DFT results

Compound	Case	Method	Remark	Result
amorphous InGaZnO4 of low density (5.24 g/cm³)	O atom (neighbours Ga at 1.85 Å (which has 4 O), Ga at 2.12 Å (4 O), In at 2.17 Å (6 O), In at 2.30 Å (6 O); 2.81 Å from the defect) at an O vacancy holding one H (charge -1; as H on metal; the missing O was bonded to 2 Ga and 1 Zn; nearest metals Zn at 1.5 Å, Ga at 1.7 Å, Ga at 2.1 Å, In at 3.3 Å and In at 3.8 Å)	r2SCAN ΔSCF	not checked against measurements; a learned potential made the glass; metals trap two of the electrons, and in HSE06 such forms are almost never as stable as charge +1; without the cell's charged background, about 0.2 eV higher per unit of positive charge	core-level O 1s binding-energy shift (relative to its element's mean in the defect-free film) -0.22 eV
dried amorphous SiO2 substrate with exposed, strained silicon sites and 1.4 × 10¹⁴ free OH groups per cm²	surface Si atom (bonded to 3 O, and to O of the adsorbate; 1.0 Å below the adsorbate-free surface's top heavy atom) beside reacted EtCOOH (split into C3H5O2 (on Si) and H (on O)), adsorption density 0.69 nm⁻²	PBEsol ΔSCF on r2SCAN+rVV10 geometries	its lab check passed, but had no case like this; one small patch, and a learned potential made the glass; the surface is metastable, as it has a lower form; other products may be lower	core-level Si 2p3/2 binding energy (from the vacuum level of the adsorbate-free surface, calibrated to one measured line) 109.29 eV; core-level Si 2p3/2 binding-energy shift (relative to the substrate's own line) 0.72 eV